## (010)-oriented MoTi surface [Cmmm, #65], 9.3 Å film
DFT (r2SCAN) results
surface energy σ: 2.32 J/m2

## (001)-oriented Al4Ti surface [Immm, #71], 21.1 Å film
revPBE results
calculated energy band gap: 0.00 eV

## CdHgSTe [P3m1], (11-20) surface, 8.7 Å film
DFT (r2SCAN) results
ionization potential (IP): 5.57 eV

## open-framework silicon (Si24), neutral Si self-interstitial, 36-atom cell
DFT (PBE) results
remark: doubtful
net spin magnetic moment per cell: 0.196 μB
largest local spin magnetic moment μ_spin: 0.026 μB

## (11-20)-oriented ZnSiSb2 surface [R3m, #160], 10.7 Å film
DFT (PBEsol) results
work function: 4.50 eV

## SnSb2Te4, neutral Sn vacancy in a sheet, 28-atom cell
DFT (PBEsol) results
out-of-plane distance between the outermost atoms: 10.83 Å
average nearest-neighbor outward relaxation at the defect site: -0.173 Å
maximum atomic displacement in the host lattice: 0.402 Å

## Zr3Al [Pm-3m], (111) surface, 10.1 Å film
BLYP results
DOS within ~0.2 eV of EF: 1.508 states/eV per atom

## (100)-oriented gallium niobate surface [C2/m, #12], 6.0 Å film
HSE06@PBE results
calculated energy band gap: 5.66 eV

## PdPtTi2Si2 [Pmn21, #31]
r2SCAN+rVV10 results
remark: doubtful: it includes the strain energy of another functional's geometry
E_form: -0.99 eV per atom

## GaScN2 [P3m1, #156]
AM05 results
calculated direct band gap: 2.226 eV

## (11-20)-oriented HgCdSSe surface [R3m, #160], 4.2 Å film
DFT (PBEsol) results
ionization potential (IP): 5.60 eV

## Sn6Ge3Si5 [Cm], Sb substituting for Sn (site 2 of 6), 16.7% Sb
r2SCAN+rVV10 results
DOS within ~0.4 eV of EF: 0.231 states/eV per atom

## (001)-oriented scheelite-type zirconium germanate surface, 10.7 Å film
DFT (LDA) results
conduction band minimum below the vacuum level: 4.31 eV

## Hf2SSe2Te [Pm, #6], neutral Se monovacancy (site 1 of 2), 24-atom cell
PBE+D3(BJ) results
DOS within ~0.4 eV of EF: 0.317 states/eV per atom

## (110)-oriented TeSe surface [P4/mmm, #123], 11.5 Å film
PW91 results
remark: doubtful
DOS within ~0.2 eV of EF: 0.600 states/eV per atom

## Cr3Si-type trimolybdenum silicide, W-on-Mo substitution, 4.17% W
DFT (PBEsol) results
lattice parameter a: 4.859 Å
avg. dopant–NN distance (14 neighbors): 2.824 Å
per-atom volume change ΔV/V0: 0.074 %

## (11-20)-oriented AlGa3P2As2 surface [R3m, #160], 5.9 Å film
DFT (PBEsol) results
surface energy σ: 0.84 J/m2

## wurtzite aluminum arsenide [P63mc, #186], Si-on-As substitution, 1 in 24
DFT (LDA) results
calculated largest Eg near the Fermi energy: 1.522 eV
calculated energy separation between the highest filled and lowest empty states: 0.000 eV
experimental value: undoped AlAs (F-43m): band gap 2.2 eV (0 K)

## zinc silicon arsenide [R3m, #160], Ga-on-Zn substitution, 1 in 7
DFT (PBE) results
lattice parameter a: 4.024 Å
unit-cell edge length c: 19.41 Å
avg. dopant–NN distance (4 neighbors): 2.467 Å
per-atom volume change ΔV/V0: 0.566 %

## (10-10)-oriented InSc2N3 surface [P-3m1, #164], 5.6 Å film
RPBE results
work function: 1.89 eV

## TiWAl6 [P4/mmm]
PET-OMat-S (machine-learned potential) results
V/N: 15.4 Å^3/atom

## Si4H, two-dimensional crystal
DFT (PBE) results
ionization potential (IP): 4.79 eV

## Co3PtSi4 [Amm2, #38]
DFT (PBEsol) results
DOS within ~0.4 eV of EF: 0.566 states/eV per atom
electron spin polarization in an energy window around EF: -20.71 %
largest local spin magnetic moment μ_spin: 0.453 μB

## (11-20)-oriented FeCo surface [P-6m2, #187], 7.3 Å film
EAM (force field) results
surface energy σ: 2.07 J/m2

## Ge3Si3N8 [P-6, #174], neutral N monovacancy (next to 3 Si), 28-atom cell
DFT (LDA) results
calculated largest Eg near the Fermi energy: 2.141 eV
calculated energy separation between the highest filled and lowest empty states: 0.000 eV

## TiZrN2 [Cmmm, #65]
DFT (LDA) results
DOS within ~0.4 eV of EF: 0.365 states/eV per atom

## (110)-oriented Rb3BrI2 surface [P4/mmm, #123], 6.0 Å film
vdW-DF-C09 results
ionization potential (IP): 4.83 eV

## silicon nitride, thin film exposing the (0001) face, about 7 Å thick
PBE+D3(BJ) results
conduction band minimum below the vacuum level: 3.82 eV

## (010)-oriented AlGa2As2Sb surface [Imm2, #44], 4.1 Å film
DFT (PBEsol) results
surface energy σ: 0.54 J/m2

## (100)-oriented Zr5CN4 surface [C2/m, #12], 4.7 Å film
WC results
DOS within ~0.2 eV of EF: 0.496 states/eV per atom

## (110)-oriented rock-salt magnesium telluride surface, 8.4 Å film
DFT (r2SCAN) results
mean nearest-neighbour distance: 2.781 Å
slab thickness between the outermost nuclei: 6.750 Å
minimum atomic pair distance r_min: 2.754 Å

## SnTi2N3Br [P4/mmm, #123]
revPBE results
DOS within ~0.4 eV of EF: 0.460 states/eV per atom